Simulation summary

* PbCl2 (P2_1/m, monoclinic), +1.5% (100) biaxial strain: AM05 wavenumber of the lowest-lying optical phonon at the Brillouin zone centre (negative if imaginary) 36.69 cm^-1
* LiMgN3O6 (R3m, rhombohedral): LDA directional harmonic mean hole mass ⟨1/mh*⟩⁻¹ 2.463 m_0
* ZrWCoSi2 (I-4m2, tetragonal), -1.5% (110) biaxial strain: PBEsol theoretical band gap 0.00 eV
* Ti4CoPd (P4/mmm): OFR2 net magnetization 0.08 μB/atom
* NbWRu6Si4 (I4/mmm, tetragonal), +0.5% strain applied along the [001] axis: r2SCAN near-Fermi-level density of states (DOS, window half-width ≈ 0.4 eV) 0.473 states/eV per atom, E_strain 0.338 meV per atom, uniaxial stress σ (positive in tension) 1.503 GPa
* Zn3SeTe2 (P3m1, trigonal): r2SCAN (remark: without LO-TO splitting) highest Γ-point phonon frequency 216 cm^-1
* B3N2P (Imm2, orthorhombic), (100) plane strained biaxially by +3.6%, remaining dimensions unchanged: PBEsol E_strain 43.35 meV per atom, mean in-plane stress σ∥ (positive = tensile) 23.50 GPa
* β-Ga2O3 (C2/m), +2.4% biaxial strain in the (100) plane: r2SCAN largest O–ligand distance in the first coordination shell 2.123 Å, lattice strain Δd/d0 of the (100) planes -2.834 %
* Ti4Cr (I4/m, tetragonal): HSE06 wavenumber of the lowest-lying optical phonon at the Brillouin zone centre (negative if imaginary) 92.31 cm^-1
* Zr4InGa (C2/m, monoclinic): optB88-vdW mean atomic volume 21.7 A^3/atom
* Ag2BaSrSb2 (P-4m2): LDA (remark: doubtful) directional harmonic mean hole mass ⟨1/mh*⟩⁻¹ 0.227 m_0
* Fe2SnGe (P4/mmm, tetragonal): vdW-DF3-opt1 near-Fermi-level density of states (DOS, window half-width ≈ 0.2 eV) 0.631 states/eV per atom, Hill-averaged shear modulus GH 52.83 GPa, E_VRH 144.4 GPa, stiffness matrix element C11 246.9 GPa, stiffness matrix element C12 172.2 GPa, stiffness matrix element C13 121.4 GPa
* Ag3SbO4 (P-43n, cubic), +1% strain applied along the [110] axis: PBEsol mean atomic volume 14.9 A^3/atom
* Hg3In3As2PSe3 (Cm, monoclinic): PBEsol heat of formation -0.22 eV/atom
* MgCdZn2O4 (I-42m, tetragonal): PBEsol mean atomic volume 12.8 A^3/atom
* PtIrCu2 (Fm-3m, cubic): PBEsol mean atomic volume 12.9 A^3/atom